[r2SCAN] YZr3ON3 (Pm-3m): formation energy = -2.05 eV/atom
[r2SCAN] Sr2Cu2Ga (Immm): theoretical band gap = 0.00 eV
[r2SCAN+rVV10] Mo₂Nb₅Pd₂N₆ (#156): volume = 11.6 Å³/atom
[r2SCAN] CuPt₈Ni₃ (#12): density = 17.88 g/cm³, energy above competing phases = 19 meV/atom, cohesive energy = 5.40 eV/atom, states at Fermi level = 0.71 per eV per atom